Calculated properties

According to optB88-vdW//rev-vdW-DF2, the decomposition of CH3CH2OH* into CH3CHOH* and H* over Rh(111) with MeCp preadsorbed at 1.9 × 10¹⁴ cm⁻² (slab cell with a surface area of 1.57 nm²) (remark: the same calculation in rev-vdW-DF2 missed its lab check on clean surfaces' barriers; any barrier to entering the layer is left out) has a transition-state level on the energy profile, with the gas-phase reactant as zero of 0.02 eV.
At the HSE06 (relaxed in HSE06) level, N on O's site in amorphous In-Ga oxide (In:Ga = 1:5) (at an O site originally bonded to Ga at 1.84 Å, Ga at 1.90 Å, Ga at 1.98 Å) (remark: a learned potential made the glass; not checked against measurements, and a related check on crystals missed; one site in one model; includes a lasting rearrangement of the glass) shows a reaction energy for filling the oxygen vacancy with ½N2 (charge state +2 → -1, Fermi level at the CBM, negative if favorable) of 0.01 eV.
According to r2SCAN ΔSCF on r2SCAN+rVV10 geometries, a surface O atom (bonded to 4 Zn; 1.7 Å below the adsorbate-free surface's top heavy atom) beside reacted B2H6 (rearranged) on fluorinated wurtzite ZnO(10-10), with 11.9 F per nm² (coverage 0.75 per nm²) (remark: its lab check passed, but had no case like this; the surface is metastable, as it has a lower form; other products may be lower) has a BE(O 1s) relative to E_vac of the surface prior to adsorption (single-line experimental calibration) of 537.09 eV, an O 1s core-level shift with respect to the substrate line of -0.08 eV, an initial-state O 1s chemical shift referenced to the substrate signal of -0.38 eV and an O 1s final-state shift vs. the substrate line of 0.30 eV.
At the DFT-PBEsol level, Os (space group P63/mmc) (in tension along [10-10], other stresses relaxed) shows a true tensile stress at 1% strain of 6.66 GPa, a true tensile stress at 2.5% strain of 15.7 GPa, a true tensile stress at 5% strain of 28.5 GPa, a true tensile stress at 7.5% strain of 38.6 GPa, a true tensile stress at 10% strain of 46.2 GPa and a true tensile stress at 12.5% strain of 51.2 GPa.
At the rev-vdW-DF2 level, gaseous Zn2(S2CNEt2)4 in the saturated vapor over solid Zn2(S2CNEt2)4 (molecular crystal, SG P21/c, 2 f.u./primitive cell) (remark: this method missed its lab check on differences between like compounds; melting and decomposition are ignored; this method overstates metal-organics' vapor pressures, on average over tenfold; this functional's sublimation energies depend on the pseudopotentials) shows an equilibrium mole fraction at the temperature corresponding to a vapor pressure of 1 mmHg of 1.9e-06.
At the r2SCAN+rVV10 level, a ferroelectric o-phase (Pca21) ZrO2 (001) layer between two grounded Mo (110) contacts (8 cation planes thick, bcc Mo strained to fit the film, abrupt single-domain model, polarization counted from cubic fluorite, with 1/2 O removed and 1/2 N added for each outermost cation at its top interface, polarized away from the top interface) (remark: not checked against measurements) shows an out-of-plane zero-field polarization of the structure at the film center, relative to cubic fluorite of 55.0 μC/cm2, a D (mid-film) of 55.2 μC/cm2, an out-of-plane strain εzz in the middle of the film (vs. bulk at the same in-plane lattice constants) of -0.2 % and a mean bulk cation–anion polar displacement along the out-of-plane direction of 0.29 Å.
At the ωB97M-V//ωB97X-D3(BJ) level, the gas-phase ligand exchange Ni(Me-amd)2 + SiH2Cl2 → Ni(Me-amd)Cl + SiH2ClN(C(CH3)(NCH3))(CH3) (Me-amd: N,N'-dimethylacetamidinate) (remark: not checked against measurements; the saddle lies below the separated products; spin-contaminated; part of the path wasn't followed, so the barrier may be higher) shows an enthalpy barrier at 298 K for the singlet channel relative to the free reactants of -31.5 kJ/mol.
According to DFT-HSE06, rhodium at the yttrium position in rhombohedral YOF (remark: less sure for a partly filled d or f shell; a charge may not be stable; the carriers may be the host's own; the host's gap may be too narrow) has a (3+/2+) level relative to the valence band maximum of 0.14 eV, a (3+/2+) level's depth below the conduction band minimum of 6.50 eV, a (2−/3−) level relative to the valence band maximum of 5.82 eV, a (2−/3−) level's depth below the conduction band minimum of 0.82 eV, a (3−/4−) level relative to the valence band maximum of 6.03 eV and a (3−/4−) level's depth below the conduction band minimum of 0.61 eV.
According to DFT-r2SCAN, a Zn atom (bonded to 4 O; 3.61 Å from the defect) at an O vacancy (charge +2; the missing O was bonded to 2 Ga and 2 Zn; nearest metals Ga at 1.9 Å, Zn at 2.4 Å, Ga at 2.4 Å, Zn at 2.5 Å and Zn at 3.6 Å) in a-In–Ga–Zn–O with cation ratio In:Ga:Zn = 2:1:3 (remark: such values missed their lab check; a learned potential made the glass; includes a lasting rearrangement of the glass) has a ⁶⁷Zn quadrupole coupling C_Q (eQV_zz/h) of 29.1 MHz and a quadrupolar asymmetry of 0.46.
At the DFT (LDA) level, polar orthorhombic (Pca21) HfO2 with Sc on 6.25% of the cation sites and Mo on 3.12% of the cation sites (stress-free, one quasi-random Hf29Sc2MoO64 cell) (remark: not checked against measurements) shows a Hill-averaged bulk modulus of 228 GPa and a Hill-averaged shear modulus of 116 GPa.
According to DFT-r2SCAN, an O atom (bonded to 2 Ga and 1 Zn; 2.77 Å from the defect) at an O vacancy holding two H (charge 0; as two H on metals; the missing O was bonded to 2 Ga and 1 Zn; nearest metals Ga at 1.8 Å, Zn at 2.0 Å, Zn at 3.0 Å, Zn at 3.1 Å and Ga at 3.2 Å) in amorphous ternary oxide containing gallium and zinc in a mole ratio of 1 to 1 (remark: such values missed their lab check; a learned potential made the glass; includes a lasting rearrangement of the glass) has a nuclear quadrupole coupling constant C_Q of ¹⁷O of 4.93 MHz and a quadrupolar asymmetry of 0.13.
At the DFT-HSE06 level, a pair made of gallium at the silicon position and a missing silicon atom in zinc-blende Si0.5Ge0.5 (an ordered alloy, charge 0, spin 1/2, about C1 symmetry, nucleus: Si with 4 Ge at 2.39 to 2.42 Å, 6.0 Å from the atom with the most spin) (remark: the isotropic part lacks core polarization) shows an eigenvalue of A(²⁹Si) closest to zero of -10.4 MHz, a ²⁹Si A-tensor principal component of second-largest magnitude of -10.8 MHz and a largest-magnitude principal component of A(²⁹Si) of -21.5 MHz.